First-principles data

Compound  Case  Method  Remark  Result
amorphous oxide of In and Ga in the atomic ratio 2:1  O atom (neighbours Ga at 1.88 Å (which has 5 O), In at 2.03 Å (4 O), In at 2.28 Å (6 O), In at 2.31 Å (6 O); 3.87 Å from the defect) at an O vacancy (charge +2; the missing O was bonded to 2 In and 1 Ga; nearest metals Ga at 2.0 Å, In at 2.0 Å, In at 2.5 Å, In at 3.4 Å and In at 3.4 Å), 1 eV line broadening, absolute energy scale set by the measured peak of ZnO  r2SCAN with half a core hole  not checked against measurements; a learned potential made the glass  σ_peak (O K-edge absorption, 1st of 3 peaks) 0.82 Mb; O K-edge XANES peak height (absolute cross section, 2nd of 3 peaks) 1.09 Mb; maximum cross-section of the 3rd of 3 peaks in the O K-edge absorption spectrum 0.86 Mb
amorphous 10:1:1 indium-gallium-zinc oxide  mean spectrum of 8 random O atoms, quenched sample no. 6, free of defects, convolved with a 1 eV broadening function, energies calibrated on the observed peak of ZnO  r2SCAN with half a core hole  not checked against measurements; a learned potential made the glass  σ_peak (O K-edge absorption, 1st of 2 peaks) 0.98 Mb; O K-edge XANES peak height (absolute cross section, 2nd of 2 peaks) 0.89 Mb
amorphous oxide of Ga and Zn in the atomic ratio 2:1  O atom (neighbours Ga at 1.87 Å (which has 5 O), Zn at 1.87 Å (3 O), Zn at 1.93 Å (4 O)), quenched sample no. 2, free of defects, convolved with a 1 eV broadening function, energies calibrated on the observed peak of ZnO  LAK with a full core hole on r2SCAN geometries  not checked against measurements; a learned potential made the glass  σ_peak (O K-edge absorption, 1st of 3 peaks) 0.85 Mb; O K-edge XANES peak height (absolute cross section, 2nd of 3 peaks) 0.82 Mb; maximum cross-section of the 3rd of 3 peaks in the O K-edge absorption spectrum 0.59 Mb
amorphous oxide of In and Zn in the atomic ratio 5:1  O atom (neighbours Zn at 1.99 Å (which has 4 O), In at 2.11 Å (6 O), In at 2.12 Å (5 O); 3.23 Å from the defect) at an O vacancy (charge 0; the missing O was bonded to 3 In and 1 Zn; nearest metals In at 2.0 Å, In at 2.2 Å, In at 2.5 Å, Zn at 3.3 Å and In at 3.5 Å), 1 eV line broadening, absolute energy scale set by the measured peak of ZnO  LAK with a full core hole on r2SCAN geometries  not checked against measurements; a learned potential made the glass; it may ionize in a larger cell  σ_peak (O K-edge absorption, 1st of 4 peaks) 1.16 Mb; O K-edge XANES peak height (absolute cross section, 2nd of 4 peaks) 0.65 Mb; maximum cross-section of the 3rd of 4 peaks in the O K-edge absorption spectrum 0.57 Mb; photoabsorption cross-section σ at O K-edge peak 4 of 4 0.46 Mb
amorphous 2:1:3 indium-gallium-zinc oxide  O atom (neighbours Zn at 1.90 Å (which has 4 O), In at 2.08 Å (5 O), In at 2.15 Å (6 O), In at 2.28 Å (6 O)), quenched sample no. 3, free of defects, convolved with a 1 eV broadening function, energies calibrated on the observed peak of ZnO  r2SCAN with half a core hole  not checked against measurements; a learned potential made the glass  σ_peak (O K-edge absorption, 1st of 5 peaks) 0.97 Mb; O K-edge XANES peak height (absolute cross section, 2nd of 5 peaks) 1.01 Mb; maximum cross-section of the 3rd of 5 peaks in the O K-edge absorption spectrum 0.78 Mb; photoabsorption cross-section σ at O K-edge peak 4 of 5 0.57 Mb; photoabsorption cross-section σ at O K-edge peak 5 of 5 0.55 Mb
amorphous In-Ga-Zn oxide (In:Ga:Zn = 1:4:1)  O atom (neighbours Ga at 1.93 Å (which has 4 O), Ga at 1.94 Å (4 O), In at 2.33 Å (5 O), In at 2.41 Å (5 O); 2.8 Å from the defect) at an O vacancy (charge +2; the missing O was bonded to 3 Ga; nearest metals Ga at 1.7 Å, Ga at 2.3 Å, Ga at 2.3 Å, Ga at 3.4 Å and Ga at 3.6 Å), 1 eV broadening, energy scale calibrated to ZnO's measured peak  LAK with a full core hole on r2SCAN geometries  not checked against measurements; a learned potential made the glass  σ_peak (O K-edge absorption, 1st of 3 peaks) 1.40 Mb; O K-edge XANES peak height (absolute cross section, 2nd of 3 peaks) 0.59 Mb; maximum cross-section of the 3rd of 3 peaks in the O K-edge absorption spectrum 0.36 Mb
amorphous 4:1:1 indium-gallium-zinc oxide  O atom (neighbours Zn at 2.08 Å (which has 5 O), In at 2.10 Å (6 O), In at 2.14 Å (6 O), In at 2.30 Å (6 O)), quenched sample no. 5, free of defects, convolved with a 1 eV broadening function, energies calibrated on the observed peak of ZnO  r2SCAN with a full core hole  not checked against measurements; a learned potential made the glass  σ_peak (O K-edge absorption, 1st of 2 peaks) 1.03 Mb; O K-edge XANES peak height (absolute cross section, 2nd of 2 peaks) 0.72 Mb
amorphous 1:3:2 indium-gallium-zinc oxide  O atom (neighbours Ga at 1.82 Å (which has 4 O), Ga at 1.83 Å (4 O), Zn at 1.97 Å (4 O)), quenched sample no. 5, free of defects, convolved with a 1 eV broadening function, energies calibrated on the observed peak of ZnO  r2SCAN with half a core hole  not checked against measurements; a learned potential made the glass  σ_peak (O K-edge absorption, 1st of 2 peaks) 1.63 Mb; O K-edge XANES peak height (absolute cross section, 2nd of 2 peaks) 0.52 Mb
amorphous In-Zn oxide (In:Zn = 1:2)  O atom (of a hydroxyl; neighbours In at 2.22 Å (which has 6 O), In at 2.26 Å (6 O), Zn at 2.29 Å (5 O); H at 0.973 Å; 0.97 Å from the defect) at interstitial H (charge +1; as a hydroxyl; nearest metals Zn at 2.3 Å, Zn at 2.5 Å, In at 2.7 Å, In at 2.7 Å and In at 2.7 Å), 1 eV broadening, energy scale calibrated to ZnO's measured peak  r2SCAN with a full core hole  not checked against measurements; a learned potential made the glass  σ_peak (O K-edge absorption, 1st of 3 peaks) 1.35 Mb; O K-edge XANES peak height (absolute cross section, 2nd of 3 peaks) 0.84 Mb; maximum cross-section of the 3rd of 3 peaks in the O K-edge absorption spectrum 0.43 Mb
amorphous 1:3:6 indium-gallium-zinc oxide  O atom (neighbours Ga at 1.92 Å (which has 5 O), Zn at 1.97 Å (5 O), Zn at 1.98 Å (4 O), Zn at 2.08 Å (4 O)), quenched sample no. 5, free of defects, convolved with a 1 eV broadening function, energies calibrated on the observed peak of ZnO  LAK with a full core hole on r2SCAN geometries  not checked against measurements; a learned potential made the glass  σ_peak (O K-edge absorption, 1st of 3 peaks) 1.06 Mb; O K-edge XANES peak height (absolute cross section, 2nd of 3 peaks) 1.00 Mb; maximum cross-section of the 3rd of 3 peaks in the O K-edge absorption spectrum 0.70 Mb
amorphous oxide of In and Ga in the atomic ratio 1:1  O atom (neighbours Ga at 1.89 Å (which has 4 O), Ga at 1.93 Å (4 O), Ga at 1.94 Å (4 O); 2.34 Å from the defect) at an O vacancy (charge 0; the missing O was bonded to 2 In and 2 Ga; nearest metals In at 2.0 Å, Ga at 2.0 Å, Ga at 2.4 Å, In at 2.9 Å and In at 3.4 Å), 1 eV line broadening, absolute energy scale set by the measured peak of ZnO  r2SCAN with a full core hole  not checked against measurements; a learned potential made the glass  σ_peak (O K-edge absorption, 1st of 3 peaks) 1.21 Mb; O K-edge XANES peak height (absolute cross section, 2nd of 3 peaks) 0.81 Mb; maximum cross-section of the 3rd of 3 peaks in the O K-edge absorption spectrum 0.45 Mb
amorphous In-Ga-Zn oxide (In:Ga:Zn = 3:2:1)  O atom (neighbours Ga at 1.83 Å (which has 4 O), Zn at 2.13 Å (6 O), In at 2.23 Å (5 O), In at 2.29 Å (6 O)), defect-free, quenched sample 5, 1 eV broadening, energy scale calibrated to ZnO's measured peak  r2SCAN with a full core hole  not checked against measurements; a learned potential made the glass  σ_peak (O K-edge absorption, 1st of 3 peaks) 0.89 Mb; O K-edge XANES peak height (absolute cross section, 2nd of 3 peaks) 0.99 Mb; maximum cross-section of the 3rd of 3 peaks in the O K-edge absorption spectrum 0.96 Mb
amorphous InGaZnO4 of low density (5.53 g/cm³)  O atom (neighbours Ga at 1.84 Å (which has 4 O), Zn at 2.05 Å (4 O), Zn at 2.14 Å (4 O), Zn at 2.21 Å (5 O)), defect-free, quenched sample 5, 1 eV broadening, energy scale calibrated to ZnO's measured peak  r2SCAN with half a core hole  not checked against measurements; a learned potential made the glass  σ_peak (O K-edge absorption, 1st of 3 peaks) 1.04 Mb; O K-edge XANES peak height (absolute cross section, 2nd of 3 peaks) 0.98 Mb; maximum cross-section of the 3rd of 3 peaks in the O K-edge absorption spectrum 0.88 Mb
amorphous In-Ga-Zn oxide (In:Ga:Zn = 5:1:6)  O atom (neighbours In at 2.06 Å (which has 5 O), In at 2.07 Å (6 O), In at 2.11 Å (6 O)), defect-free, quenched sample 6, 1 eV broadening, energy scale calibrated to ZnO's measured peak  LAK with a full core hole on r2SCAN geometries  not checked against measurements; a learned potential made the glass  σ_peak (O K-edge absorption, 1st of 3 peaks) 0.81 Mb; O K-edge XANES peak height (absolute cross section, 2nd of 3 peaks) 0.72 Mb; maximum cross-section of the 3rd of 3 peaks in the O K-edge absorption spectrum 0.41 Mb
amorphous In-Zn oxide (In:Zn = 1:5)  O atom (neighbours Zn at 1.92 Å (which has 4 O), Zn at 1.94 Å (4 O), Zn at 1.96 Å (4 O), Zn at 2.02 Å (4 O)), defect-free, quenched sample 2, 1 eV broadening, energy scale calibrated to ZnO's measured peak  r2SCAN with a full core hole  not checked against measurements; a learned potential made the glass  σ_peak (O K-edge absorption, 1st of 2 peaks) 1.08 Mb; O K-edge XANES peak height (absolute cross section, 2nd of 2 peaks) 0.96 Mb
amorphous oxide of Ga and Zn in the atomic ratio 1:2  O atom (neighbours Zn at 1.89 Å (which has 2 O), Zn at 1.92 Å (4 O), Zn at 1.95 Å (4 O); 2.8 Å from the defect) at an O vacancy (charge 0; the missing O was bonded to 4 Zn; nearest metals Zn at 1.4 Å, Zn at 1.4 Å, Zn at 1.7 Å, Zn at 3.1 Å and Zn at 3.4 Å), 1 eV line broadening, absolute energy scale set by the measured peak of ZnO  r2SCAN with a full core hole  not checked against measurements; a learned potential made the glass  σ_peak (O K-edge absorption, 1st of 3 peaks) 0.91 Mb; O K-edge XANES peak height (absolute cross section, 2nd of 3 peaks) 1.00 Mb; maximum cross-section of the 3rd of 3 peaks in the O K-edge absorption spectrum 0.52 Mb